DFT results

4H-SiC (P63mc), H_i–N_C, 4H polytype, charge +1, spin 1/2, on the quasi-cubic site of C, about Cs symmetry, nucleus: Si with 4 C at 1.87 to 1.89 Å, 2.46 Å from the atom with the most spin | DD-PBE0 on HSE06 geometries (remark: this charge is never the stable one; the isotropic part lacks core polarization) | isotropic ²⁹Si hyperfine coupling a: -23.7 MHz | axial ²⁹Si hyperfine coupling b (A∥ = a + 2b): -1.86 MHz
diamond cubic Si (Fd-3m), interstitial Ca, charge +1, spin 1/2, about C3v symmetry, nucleus: Si with 4 Si at 2.36 Å, 7.07 Å from the atom with the most spin, mean of 3 alike | HSE06 (remark: probably depends on the cell's size; the isotropic part lacks core polarization) | isotropic ²⁹Si hyperfine coupling a: -15.1 MHz | axial ²⁹Si hyperfine coupling b (A∥ = a + 2b): -0.13 MHz